crystal	space group	case	functional	result
Pb<sub>3</sub>MoO<sub>6</sub>	C2/m, #12	-1% (001) biaxial strain	WC	reciprocal of the direction-averaged inverse hole effective mass 0.603 m₀
1T-Nb2CS2	P-3m1	-	HSEsol	density of states within about 0.2 eV of the Fermi energy 0.235 states/eV per atom